At the r²SCAN+D4 level, a (010)-oriented CsNC surface in Amm2 (t_film = 11.5 Å) shows an ionization potential of 6.0 eV. At the vdW-DF-cx level, a neutral Se vacancy (V_{Se}) (site 5 of 6) in TiMoSSe₃ in P3m1 (36-atom supercell) shows an electronic density of states near the Fermi level (within about 0.4 eV) of 0.344 states/eV per atom.